DFT results

DD-PBE0 on HSE06 geometries gives an O vacancy next to an O vacancy (V_O–V_O) in hexagonal La2O3 (charge -3, spin 3/2, on the O site with 4 La at a mean 2.39 Å and the O site with 4 La at a mean 2.39 Å, about C2h symmetry, nucleus: La with 5 O at 2.40 to 2.90 Å, with the most spin, mean of 2 alike) (remark: hardly checked against measurements for such a metal; the ground state is unsure; the orbital term is left out, and may be large; the isotropic part lacks core polarization) a ¹³⁹La Fermi contact hyperfine coupling of 130 MHz and an axial component T of the ¹³⁹La A-tensor (A∥ = a_iso + 2T) of 5.63 MHz.